LiPH2Se2 (space group C2/m, monoclinic) was studied in r2SCAN+D4, where its density ρ equals 2.98 g cm⁻³ and its energy above the lowest-energy combination of other phases equals 5 meV atom⁻¹.
Ag2BaO2 (space group I41/amd, tetragonal) was studied in r2SCAN meta-GGA, where its density ρ equals 6.90 g cm⁻³, its energy above the lowest-energy combination of other phases equals 17 meV atom⁻¹ and its cohesive energy equals 3.97 eV per atom.
Experiment gives Pb3Si2O7 (R-3c) a density of 6.707 g/cm³ (barysilite). Within r2SCAN meta-GGA, lead barysilite (Pb3Si2O7) is found to have a density ρ of 6.72 g cm⁻³, an energy above the lowest-energy combination of other phases of -1 meV atom⁻¹ and a cohesive energy of 5.33 eV per atom.
Within r2SCAN meta-GGA, TlV3O8 (space group P21/m) is found to have a density ρ of 4.92 g cm⁻³, an energy above the lowest-energy combination of other phases of -4 meV atom⁻¹ and a cohesive energy of 5.57 eV per atom.